DFT results

Li2KP (space group No. 160) | DFT (LDA) (remark: doubtful) | directionally averaged hole effective mass (harmonic mean): 0.585 m_e
Zr4Se3S5 (space group No. 8) | DFT (LDA) (remark: doubtful: it includes the strain energy of another functional's geometry) | ΔH_mix relative to ZrS2 (P63mc) and ZrSe2 (P63mc): 2.401 meV/atom
In6NP2As3 (space group No. 156) | DFT (PBEsol) | E_form: -0.05 eV/atom
Sn2Zn4AuCuCa2 (space group No. 38) | DFT (PBEsol) | theoretical density: 6.896 g/cm³ | average nearest-neighbor distance ⟨d_NN⟩: 2.642 Å | unit-cell edge length a: 5.997 Å | b lattice parameter: 5.957 Å | lattice constant c: 11.32 Å | average nearest-neighbor distance around Au (CN = 5): 2.626 Å
Pt3Co (space group No. 221), (001) in-plane biaxial strain of +3%, no out-of-plane cell relaxation | r²SCAN+rVV10 (remark: doubtful: the run may have ended in a false, metastable or unconverged electronic or spin state) | density of states within about 0.2 eV of the Fermi energy: 1.177 states/eV per atom | mean carrier speed at the Fermi energy: 3.195 10⁵ m/s | spin polarization near the Fermi level: -46.16 % | maximum site-projected spin moment: 2.324 μB; vs lab value: unstrained Pt3Co (Cu3Au type, Pm-3m): ordered moment 1.64 μB (for Co, atomically ordered)
HfMoTi2N4 (space group Pmm2) | r²SCAN+D3(BJ)+SOC | density of states within about 0.2 eV of the Fermi energy: 0.470 states/eV per atom
HgCd4S4Te (space group No. 44), (001)-plane biaxial strain: +2% | DFT (r2SCAN) | calculated E_gap: 0.74 eV
ScCsSe2 (space group No. 166), constrained to the CsScS2 lattice | evGW0@r²SCAN | calculated E_gap: 2.55 eV